DFT results

SnSi3Ge3C [Cm]
functional: BEEF-vdW
E_mix (ref. SnSi6C and SnGe6C, both Cm): 42.48 meV/atom